First-principles data

Crystal; Space group; Case; Method; Remark; Result
ZrSi2; Cmcm; cleavage on the (100) plane, C49 structure, axes c < a < b, a cut that shares one atomic plane's atoms between the two sides, with 1 Zr and 1 Si per cell outermost on one side and 1 Zr and 3 Si per cell on the other; r2SCAN; "not checked against measurements; r2SCAN probably overstates the clean faces' magnetism"; work of cleavage into two relaxed (1×1) surfaces 3.72 J/m^2
MgO; Fm-3m; cleavage on the (210) plane, with a stepped cut in a cell of 4.20 × 9.38 Å; r²SCAN+rVV10 on r²SCAN geometries; not checked against measurements; relaxed W_sep (two-surface total, lowest-energy r2SCAN geometry found) 3.66 J/m^2
Ir; Fm-3m, No. 225; cleavage along a (111) plane doped with As at Ir sites, As coverage 3.91 atoms nm⁻² or 1 per 4 primitive 1×1 cells, no net cell charge, cleavage through a 2.22 Å interlayer gap; r2SCAN; not checked against measurements; relaxed cleavage energy (sum over both faces) 3.89 J/m^2
Cu3 Sn1; Pmmn, No. 59; mode I cleavage on (001), Strukturbericht D0_a, cell axes ordered b < c < a, separation between atomic layers spaced 1.51 Å, both fracture surfaces Sn-terminated; RPBE on rescaled r²SCAN geometries; not checked against measurements; "work of cleavage into two relaxed (1×1) surfaces 1.175 J/m^2; unrelaxed work of separation (both surfaces combined) 1.245 J/m^2; ideal cleavage strength (rigid separation, estimated at the opening where the r2SCAN stress peaks) 9.33 GPa"
Ti5Si3; P63/mcm; cleavage on the (0001) plane, Mn5Si3-type structure, cut between atomic planes 1.28 Å apart, with Ti outermost on one side and Ti and Si on the other; r2SCAN; "not checked against measurements; r2SCAN probably overstates the clean faces' magnetism"; "work of cleavage into two relaxed (1×1) surfaces 4.03 J/m^2; unrelaxed work of separation (both surfaces combined) 4.28 J/m^2; ideal cleavage strength (rigid separation) 27.0 GPa; opening displacement at peak traction 0.65 Å; rigid W_sep per broken bond 0.56 eV"
Ru; P63/mmc; cleavage through a sheet of Zr on Ru sites in the (0001) plane, 3.95 Zr per nm² or 1 per 4 primitive cells of the plane, neutral cell, cut between atomic planes 2.13 Å apart; r²SCAN+rVV10 on r²SCAN geometries; not checked against measurements; relaxed cleavage energy (sum over both faces) 5.88 J/m^2
As1 B1; F-43m, No. 216; mode I cleavage on (110), cleaved between atomic layers 1.69 Å apart, each surface terminated by both B and As; r2SCAN; not checked against measurements; "work of cleavage into two relaxed (1×1) surfaces 3.15 J/m^2; unrelaxed work of separation (both surfaces combined) 4.97 J/m^2; ideal cleavage strength (rigid separation) 36.4 GPa; opening displacement at peak traction 0.6 Å; rigid W_sep per broken bond 2.51 eV"
Mg; P63/mmc; cleavage on the (0001) plane, cut between atomic planes 2.57 Å apart; r2SCAN; not checked against measurements; "work of cleavage into two relaxed (1×1) surfaces 1.217 J/m^2; unrelaxed work of separation (both surfaces combined) 1.22 J/m^2; ideal cleavage strength (rigid separation) 7.74 GPa; opening displacement at peak traction 0.64 Å; rigid W_sep per broken bond 0.22 eV"
TaN; Fm-3m; cleavage on the (110) plane, a cut that shares one atomic plane's atoms between the two sides, with N outermost on one side and Ta on the other, reconstructed in a cell of 3.11 × 8.79 Å; PBEsol on rescaled r²SCAN geometries; "not checked against measurements; may be of another magnetic state; in r2SCAN the structure is unstable, or nearly so, even before it's strained; may depend on the slab's thickness; the clean faces are a reconstruction, which may need heat to form; the slab may have begun to change phase, so it may depend on the thickness; the slab has begun to turn into another phase"; relaxed W_sep (two-surface total, lowest-energy r2SCAN geometry found) 3.71 J/m^2
Rh2 Si1; Pnma, No. 62; mode I cleavage on (001), Co2Si-type cell with c > a > b, cleaved at a 0.80 Å layer spacing, leaving Rh atoms topmost on each face; PBEsol on rescaled r²SCAN geometries; "not checked against measurements; may be of another magnetic state"; "work of cleavage into two relaxed (1×1) surfaces 5.04 J/m^2; unrelaxed work of separation (both surfaces combined) 5.24 J/m^2; ideal cleavage strength (rigid separation, estimated at the opening where the r2SCAN stress peaks) 32.0 GPa"
Al3 Ni2; P-3m1, No. 164; mode I cleavage on (11-20), D5_13-type, Ni/Al termination on both fracture surfaces, cut across a 2.00 Å interplanar gap; r2SCAN; not checked against measurements; "work of cleavage into two relaxed (1×1) surfaces 3.79 J/m^2; unrelaxed work of separation (both surfaces combined) 3.86 J/m^2; ideal cleavage strength (rigid separation) 26.4 GPa; opening displacement at peak traction 0.55 Å; rigid W_sep per broken bond 0.51 eV"
Al2 O3; R-3c, No. 167; mode I cleavage on (10-11), corundum-type structure, with a stepped cut in a cell of 5.13 × 8.46 Å at 95°; PBEsol on rescaled r²SCAN geometries; not checked against measurements; relaxed W_sep (two-surface total, lowest-energy r2SCAN geometry found) 4.50 J/m^2
HfC; Fm-3m; cleavage on the (100) plane, cut between atomic planes 2.32 Å apart, with Hf and C outermost on both sides; RPBE on rescaled r²SCAN geometries; not checked against measurements; "work of cleavage into two relaxed (1×1) surfaces 3.06 J/m^2; unrelaxed work of separation (both surfaces combined) 3.27 J/m^2; ideal cleavage strength (rigid separation, estimated at the opening where the r2SCAN stress peaks) 26.8 GPa"
N2 O1 Si2; Cmc2_1, No. 36; mode I cleavage on (010), sinoite structure (c < b < a), 1.37 Å interplanar spacing at the cut, N/N terminations; r2SCAN; not checked against measurements; "work of cleavage into two relaxed (1×1) surfaces 4.55 J/m^2; unrelaxed work of separation (both surfaces combined) 6.26 J/m^2; ideal cleavage strength (rigid separation) 50.7 GPa; opening displacement at peak traction 0.45 Å; rigid W_sep per broken bond 4.21 eV"
C1 Si1; P6_3mc, No. 186; mode I cleavage on (0001), wurtzite, cleaved between planes 1.90 Å apart, Si-terminated on one face and C-terminated on the other; r²SCAN+rVV10 on r²SCAN geometries; "not checked against measurements; may depend on the slab's thickness"; "work of cleavage into two relaxed (1×1) surfaces 7.53 J/m^2; unrelaxed work of separation (both surfaces combined) 8.03 J/m^2"
O2 Ru1; P4_2/mnm, No. 136; mode I cleavage on (110), tetragonal rutile structure, split between adjacent oxygen planes spaced 0.70 Å apart; PBEsol on rescaled r²SCAN geometries; not checked against measurements; work of cleavage into two relaxed (1×1) surfaces 2.63 J/m^2
Ga1 Ni1; Pm-3m, No. 221; mode I cleavage on (100), cleavage between adjacent Ga and Ni planes spaced 1.44 Å apart; PBEsol on rescaled r²SCAN geometries; "not checked against measurements; may be of another magnetic state"; "work of cleavage into two relaxed (1×1) surfaces 4.23 J/m^2; unrelaxed work of separation (both surfaces combined) 4.47 J/m^2; ideal cleavage strength (rigid separation, estimated at the opening where the r2SCAN stress peaks) 24.3 GPa"
Hf1 Si2; Cmcm, No. 63; mode I cleavage on (110), C49 structure, axes c < a < b, cut between atomic planes 0.70 Å apart, with Si outermost on both sides, reconstructed in a cell of 3.64 × 15.05 Å; r²SCAN+rVV10 on r²SCAN geometries; "not checked against measurements; r2SCAN probably overstates the clean faces' magnetism; may depend on the slab's thickness; the slab may have begun to change phase, so it may depend on the thickness"; relaxed W_sep (two-surface total, lowest-energy r2SCAN geometry found) 4.12 J/m^2
Cu; Fm-3m, No. 225; decohesion at a (100) layer of interstitial hydrogen atoms, H coverage 3.92 atoms nm⁻² or 1 per 4 primitive 1×1 cells, no net cell charge, cleavage through a 1.79 Å interlayer gap; RPBE on rescaled r²SCAN geometries; not checked against measurements; relaxed cleavage energy (sum over both faces) 2.16 J/m^2
O3 Sr1 Ti1; Pm-3m, No. 221; mode I cleavage on (110), cubic perovskite, a cut that splits one atomic plane's atoms between the two sides, O outermost on both sides; r²SCAN+rVV10 on r²SCAN geometries; "not checked against measurements; in r2SCAN the structure is unstable, or nearly so, even before it's strained; may depend on the slab's thickness"; work of cleavage into two relaxed (1×1) surfaces 2.97 J/m^2
O1 Sr1; Fm-3m, No. 225; mode I cleavage on (211), cleaved with a step, in-plane cell dimensions 7.30 × 8.94 Å; r²SCAN+rVV10 on r²SCAN geometries; "not checked against measurements; may depend on the slab's thickness"; relaxed W_sep (two-surface total, lowest-energy r2SCAN geometry found) 2.94 J/m^2
Al3 Zr1; I4/mmm, No. 139; mode I cleavage on (110), Strukturbericht D0₂₃, cut through an atomic layer whose atoms are shared by the two blocks, Al outermost on each side; PBEsol on rescaled r²SCAN geometries; "not checked against measurements; may be of another magnetic state"; work of cleavage into two relaxed (1×1) surfaces 3.44 J/m^2